First-principles data

## gaseous ReOCl3⁻, anion of: trichlorooxorhenium
ωB97M-V//ωB97X-D3(BJ) results
ground-state spin multiplicity: 2

## gaseous Ru(acac)2, acac: acetylacetonato
ωB97M-V//PBE0-D3(BJ) results
ground-state spin multiplicity: 3

## gaseous Nb(NMe2)2⁻, anion of: bis(dimethylamido)niobium
ωB97M-V//ωB97X-D3(BJ) results
ground-state spin multiplicity: 3

## gaseous Si(SiH3)F, name: fluoro(silyl)silicon
ωB97M-V//ωB97X-D3(BJ) results
ground-state spin multiplicity: 1

## gaseous MoMe(CO), name: carbonyl(methyl)molybdenum
ωB97M-V//ωB97X-D3(BJ) results
ground-state spin multiplicity: 6

## gaseous Fe(guan)2, guan: N,N'-diisopropyl-2-dimethylamidoguanidinato
ωB97M-V//PBE0-D3(BJ) results
ground-state spin multiplicity: 5

## gaseous WFCl3⁻, anion of: trichlorofluorotungsten
ωB97M-V//ωB97X-D3(BJ) results
ground-state spin multiplicity: 4

## gaseous CoBr2⁺, cation of: cobalt dibromide
ωB97M-V//ωB97X-D3(BJ) results
remark: a ground state's spin is unsure
ground-state spin multiplicity: 5

## gaseous TiCl(OMe)2⁻, anion of: chlorodimethoxotitanium
ωB97M-V//ωB97X-D3(BJ) results
remark: a ground state's spin is unsure
ground-state spin multiplicity: 3

## gaseous Ge(iPrCp)2
ωB97M-V//PBE0-D3(BJ) results
ground-state spin multiplicity: 1

## gaseous Rh(C5Me5)(cod), cod: 1,5-cyclooctadiene
ωB97M-V//PBE0-D3(BJ) results
ground-state spin multiplicity: 1

## gaseous CoCl2(NCMe), NCMe: acetonitrile
ωB97M-V//PBE0-D3(BJ) results
ground-state spin multiplicity: 4

## gaseous MoMeF, name: fluoro(methyl)molybdenum
ωB97M-V//ωB97X-D3(BJ) results
ground-state spin multiplicity: 5

## gaseous Mo(MeCp)(NO), name: (methylcyclopentadienyl)(nitrosyl)molybdenum
ωB97M-V//ωB97X-D3(BJ) results
remark: a ground state's spin is unsure
ground-state spin multiplicity: 3

## gaseous RhCp(CO)⁻, anion of: carbonyl(cyclopentadienyl)rhodium
ωB97M-V//ωB97X-D3(BJ) results
ground-state spin multiplicity: 2

## gaseous Pd(acac)2⁻, anion of: bis(acetylacetonato)palladium
ωB97M-V//ωB97X-D3(BJ) results
ground-state spin multiplicity: 2